Calculated properties

[DFT (PBEsol)] Zr3AlC2 MAX phase (space group P63/mmc), Ga substituting for Al, 1 in 6: substitution energy = -0.32 eV
[hybrid DFT (HSE06)] ordered W0.5Mo0.5Si (space group P4mm), neutral point defect Mo_{W}, 32-atom host supercell, chemical potentials taken from the elemental phases (remark: doubtful: it includes the strain energy of another functional's geometry): defect formation energy = -0.32 eV
[hybrid DFT (HSE06)] Y5AuCu4 (space group P4/mmm), (101) surface, 10.2 Å film: density of states within about 0.2 eV of the Fermi energy = 0.468 states/eV per atom
[DFT (PBEsol)] AlCu2Ba (space group Pmmn), (010) slab, 13.9 Å thick: electron work function = 3.53 eV
[DFT (PBEsol)] NbTiHf2Si8 (space group Pm), neutral point defect Hf_{Si} (site 1 of 8), supercell of 24 atoms: density of states within about 0.4 eV of the Fermi energy = 0.380 states/eV per atom
[DFT (r2SCAN)] D019 SnNi3, point defect Ga_{Sn}, 1/6 substitution: density of states within about 0.4 eV of the Fermi energy = 0.852 states/eV per atom
[DFT (r2SCAN)] OsRuTe4 (space group P2/m), (110) slab, 9.6 Å thick: avg. NN distance rNN = 2.571 Å, z_max − z_min of the slab's atomic positions = 7.743 Å, minimum interatomic distance = 2.511 Å
[r²SCAN+D3(BJ)-ATM] CuMgCa (space group Pbcm), neutral point defect Ca_{i}, 24-atom host supercell, chemical potentials taken from the elemental phases: defect formation energy = 2.44 eV
[hybrid DFT (HSE06)] TlAt (thallium(I) astatide) (space group Fm-3m): a-axis lattice constant = 7.210 Å, density ρ = 7.344 g/cm^3, avg. NN distance rNN = 3.605 Å, minimum interatomic distance = 3.605 Å
[DFT (r2SCAN)] Ti2Al3 (space group P4/m): density of states within about 0.2 eV of the Fermi energy = 0.571 states/eV per atom
[N12] Ti3Nb2C4 (space group C2/m), (001) surface, 19.6 Å film (remark: doubtful: it includes the strain energy of another functional's geometry): surface energy γ = 2.63 J m⁻²
[PET-OMAD-S (machine-learned potential)] AgMg3Sr4 (space group P4/mmm): elastic stiffness constant C44 = 19.01 GPa, Poisson's ratio (Voigt–Reuss–Hill average) = 0.233, vL (polycrystal) = 3.529 km/s, transverse sound velocity vt of the polycrystalline aggregate = 2.082 km/s, Debye temperature (elastic) = 213.8 K
[DFT (PBEsol)] BiSnInAu3 (space group R3), neutral point defect H_{i}, 24-atom host supercell, chemical potentials taken from the elemental phases: defect formation energy = 0.55 eV
[r²SCAN+SOC] Y2Ru4BCP2 (space group C2/m): mean atomic volume = 14.8 Å^3/atom
[hybrid DFT (HSE06)] Sc4PtNi2Au (space group R-3m), (10-10) surface, 5.3 Å film (remark: doubtful: it includes the strain energy of another functional's geometry): surface energy γ = 1.41 J m⁻²
[DFT (PBEsol)] calcium metagermanate perovskite (space group Pnma), point defect H_{O} (5-fold site), with 8.33% hydrogen: computed largest spacing between adjacent energy levels near the Fermi level = 2.081 eV, computed E_gap (HOMO-LUMO) = 0.000 eV
[DFT (PBEsol)] Ga8N2AsP3Sb2 (space group C2): hole effective mass (harmonic mean over directions) = 0.235 m0, mixing enthalpy with respect to I-42m Ga4NAs2Sb and I-42m Ga4NP2Sb = 1.044 meV atom⁻¹
[optPBE-vdW] MoTa3 (space group Pmma), (100) slab, 6.9 Å thick: computed Eg = 0.00 eV
[DFT (PBEsol)] AgAuCuSn, (010) film, about 9 Å thick (on the ordered crystal's own axes), with Pd for the outermost Ag: electron work function = 4.72 eV
[DFT (PBEsol)] Zn2HgTe3 (space group Cc): mean atomic volume = 29.9 Å^3/atom
[DFT (PBEsol)] Rh5Cr3 (space group Amm2) (remark: doubtful): formation energy per atom = -0.12 eV per atom
[WC] Ga9Zn3Sr (space group P-1), neutral point defect V_{Ga} (next to 10 Ga, 1 Sr and 3 Zn), 26-atom host supercell, chemical potentials taken from the elemental phases (remark: doubtful: it includes the strain energy of another functional's geometry): defect formation energy = 0.51 eV
[vdW-DF-C09] Ga6Sr (space group P4/nbm): density of states within about 0.4 eV of the Fermi energy = 0.252 states/eV per atom
[r²SCAN+SOC] Al4TaTi (space group Cmcm), neutral point defect H_{i}, 36-atom host supercell, chemical potentials taken from the elemental phases: defect formation energy = 0.55 eV